Calculated properties

1. In2Al2SbTe3 (Imm2, #44): PET-MAD-S 1.6 (machine-learned potential) (remark: doubtful: the cell and its end members may not have kept one structure) energy of mixing from In4SbTe3 and Al4SbTe3 in the I4/mmm structure 25.32 meV/atom
2. Y4S3O4 (Amm2, #38): TM (remark: doubtful: it includes the strain energy of another functional's geometry) energy of formation -3.03 eV/atom
3. Fe2TiO5 (C2/c): HSE06 lattice constant a 10.14 Å, lattice constant b 5.001 Å, lattice constant c 7.026 Å
4. Ga2NiRhSr (I-4m2, #119): HSE06 density of states within about 0.4 eV of the Fermi level 0.332 states/eV per atom